Computed values

compound; symmetry; case; method; remark; result
CNZr2; P4/mmm; (001) plane strained biaxially by +2.4%; GGA-PBE; -; "DOS within ~0.2 eV of EF 0.263 states/eV per atom; average Fermi velocity 7.762 10⁵ m/s; E_strained − E_unstrained 22.53 meV atom⁻¹; average of the two in-plane principal stresses (tension taken as positive) 11.47 GPa"
FeNi6Pt; Fm-3m; -4.5% uniaxial deformation along [111]; GGA-PBEsol; -; "lattice constant a 7.057 angstrom; ρ 11.42 g/cm3; average nearest-neighbor distance ⟨dNN⟩ 2.447 angstrom; d_min(Ni–first shell) 2.447 angstrom; longest Ni bond length in the first coordination shell 2.543 angstrom; average Poisson strain 1.295 %"
HgO4Sn2Zn; P4/nmm; -; vdW-DF-cx; -; DOS within ~0.4 eV of EF 0.202 states/eV per atom
CrO2Pt; C2/m; -; GGA-PBE; -; "ρ 10.27 g/cm3; average nearest-neighbor distance ⟨dNN⟩ 1.993 angstrom; lattice constant a 4.955 angstrom; lattice constant b 2.961 angstrom; lattice constant c 6.354 angstrom; β angle of the conventional unit cell 104.4 deg"
Nb2Pd3Se8; Pbam; (001) plane strained biaxially by -1%; HSE06@PBE; -; calculated bandgap 0.98 eV
NbO10TaV2; Amm2; (001) plane strained biaxially by +1%; PW91; -; "E_strained − E_unstrained 1.711 meV atom⁻¹; average of the two in-plane principal stresses (tension taken as positive) 1.702 GPa"
Cd4SSe3; P3m1; -; Stillinger-Weber (force field); without LO-TO splitting; highest phonon wavenumber at q = 0 (without LO–TO splitting) 359 cm^-1
PtSi2Zr; Pmc21; +2% uniaxial deformation along [010]; PET-OMAD-S (machine-learned potential); -; "E_strained − E_unstrained 3.697 meV atom⁻¹; uniaxial tensile stress (negative in compression) 3.665 GPa"